DFT results

We ran r²SCAN+rVV10 on monoclinic (P21/c) Hf0.5Zr0.5O2 with Be on 3.12% of the cation sites and compensating vacancies on 1.56% of the O sites (stress-free, one quasi-random Zr16Hf15BeO63 cell) (remark: not checked against measurements) and found that its shortest edge of the pseudocubic cell is 5.104 Å, its middle edge of the pseudocubic cell is 5.198 Å and its longest edge of the pseudocubic cell is 5.287 Å.

When Lu-doped antipolar orthorhombic Pbca Hf0.5Zr0.5O2 with 12.5% Lu on the cation sites and 3.12% charge-compensating O vacancies on the O sites (unstressed, disorder represented by a single Hf14Zr14Lu4O62 quasirandom cell) is calculated with r²SCAN+rVV10 (remark: not checked against measurements), the shortest edge of the pseudocubic cell is 5.061 Å, the middle edge of the pseudocubic cell is 5.107 Å and the longest edge of the pseudocubic cell is 5.232 Å.

We ran DFT-PBEsol on Ba-doped m-ZrO2 (P21/c), 3.12 cat% Ba, with 1.56% compensating O vacancies (-1% biaxial strain relative to the polar phase's (001) plane, lowest-energy orientation for this phase, one Zr31BaO63 SQS cell) (remark: not checked against measurements) and found that its shortest edge of the pseudocubic cell is 5.002 Å, its middle edge of the pseudocubic cell is 5.223 Å and its longest edge of the pseudocubic cell is 5.333 Å.

We ran DFT-PBEsol on polar orthorhombic (Pca21) ZrO2 with Ti on 6.25% of the cation sites (clamped to the polar phase's (111) plane at -3% biaxial strain, in its own lowest orientation, one quasi-random Zr30Ti2O64 cell) (remark: not checked against measurements) and found that its shortest edge of the pseudocubic cell is 4.986 Å, its middle edge of the pseudocubic cell is 4.999 Å and its longest edge of the pseudocubic cell is 5.177 Å.